compound, space group, theory, total magnetic moment per atom [μB per atom]
CuPt-ordered Ga2SbAs, -, r2SCAN+rVV10, 0.0
BOF, I41, r2SCAN0, 0.0
NaTe, P63/mmc, DFT (PBE), 0.0
Co2O2(SO4)·3H2O, Cc, r2SCAN+rVV10, 0.0